First-principles data

| Compound | Symmetry | Case | Method | Remark | Result |
|---|---|---|---|---|---|
| initially bare Si(100), with buckled dimers (p(2×2)), after adsorbing 13.5 Cl per nm² | - | removal of one surface atom as SiCl2(g), 1.18 nm² cell | r²SCAN+rVV10 | not checked against measurements; a rebuilt layer, which a real surface needn't reach; an upper bound | E<sub>removal</sub> (easiest site found, any ligands from the surface) 1.81 eV |
| SiOCH, modeled as methylated amorphous SiO<sub>2</sub> with 2.8 Si-CH<sub>3</sub> and 1.4 OH per nm² | - | reaction Si(nBu)(OH)3 → C4H11O3Si* + H* (by O-H scission, opening one of the surface's Si-O bonds; Si(nBu)(OH)3 = butyltrihydroxysilane), 1.45 nm² cell | r²SCAN+rVV10 | this method missed its lab check on barriers; one patch of a glass that a learned potential made; the slab may have a lower form | activation energy from the adsorbed state 0.86 eV; transition-state energy referenced to the reactants at infinite separation -0.26 eV |
| gas-phase reaction Hf(MeCp)Et3 → Hf(MeCp)HEt2 + C2H4 | - | - | r²SCAN-D4//PBE0-D3(BJ) | not checked against measurements | enthalpy of reaction at 298 K 120.3 kJ mol⁻¹ |
| InGaZnO<sub>4</sub> | P2/m | Fe<sub>Ga</sub>, Ga and Zn ordered in rows, charge +1, spin 2, about Cs symmetry, nucleus: Zn with 4 O at 1.97 to 2.00 Å, 3.33 Å from the atom with the most spin, mean of 2 alike | HSE | - | spin-up minus spin-down electron count in the atom's Voronoi cell 0.007 electrons; s-orbital spin population in the atom's PAW sphere 0.002 electrons; p-orbital spin population in the atom's PAW sphere 0.003 electrons; d contribution to the site's PAW-sphere spin magnetisation 0.003 electrons |
| amine-functionalized monoclinic HfO<sub>2</sub>(001) bearing 3.8 bridging NH<sub>2</sub> and 3.8 bridging OH groups per square nanometer | - | C atom (in C3H9Si; bonded to 3 H and Si; one of 3 alike) of the adsorbed product of the step N-H* + SiMe3(NMe2) → N-SiMe3* + HNMe2, coverage 0.95 per nm² | r²SCAN ΔSCF on r²SCAN+rVV10 geometries | its lab check passed, but had no case like this; the surface is metastable, as it has a lower form; the product may have lower forms | C 1s core-level binding energy (CLBE, from the surface's pre-adsorption vacuum level, aligned to one measured peak) 288.50 eV |
| cubic In<sub>2</sub>O<sub>3</sub> | - | H<sub>O</sub>, charge +1, no free-carrier scattering | r²SCAN + T-matrix and Boltzmann transport | this method missed its lab check on dopants that give free carriers; the defect's scattering is probably a little low; rough, as an atom is too loosely held to be harmonic | critical defect density n<sub>c</sub> for a 10% loss of lattice thermal conductivity (LTC) at 300 K 2.7e+19 cm⁻³; critical defect density n<sub>c</sub> for a 50% loss of lattice thermal conductivity (LTC) at 300 K 5.1e+20 cm⁻³ |
| amorphous Al<sub>2</sub>O<sub>3</sub> film surface with an areal OH density of 7.2/nm² | - | reaction Mo(CO)6 → Mo(CO)5* + CO at a full inhibitor layer of iodoethane (bound by EtI + H* → C2H5* + HI; 4.5 per nm²), less one molecule per cell,, 1.11 nm² cell | optB88-vdW//r²SCAN+rVV10 | not checked against measurements; an unconfirmed saddle; one patch of a glass that a learned potential made; the slab has a lower form | transition-state energy referenced to the reactants at infinite separation 0.58 eV; activation energy from the adsorbed state 1.33 eV |
| Mo<sub>54</sub>Si<sub>36</sub>C<sub>10</sub> in the amorphous state | - | melt-quenched, atoms at rest | PBEsol + Kubo-Greenwood | the same calculation in r2SCAN missed its lab check on glasses; a learned potential made the glass | residual resistivity ρ<sub>0</sub> 178 uOhm cm |